Computed values

Compound	Case	Method	Remark	Segregation energy relative to the same defect in bulk NiAl (negative = favourable) [eV]
diffusion of the interstitial H along the coincidence interface of NiAl(110) with Si-terminated 3C-SiC(111)	near-coincidence 10:14 cell, rotated through 10.9°, SiC layer under 1.4% and -0.6% in-plane strain	PBEsol	the same calculation in r2SCAN missed its lab check; an idealized interface	-0.59
diffusion of the pair of substitutional Pt and a vacancy on Ni sites along the Σ5 (310)[001] symmetric tilt grain boundary in CsCl-type NiAl	-	r2SCAN	not checked against measurements	-0.59
diffusion of the pair of substitutional S and a vacancy on Ni sites along the coincidence interface of NiAl(110) with Ru(0001)	domain matching at 8:15 surface unit cells, 30° twist, Ru carrying strains of -0.2% and -2.2%	RPBE	the same calculation in r2SCAN missed its lab check; an idealized interface	-2.09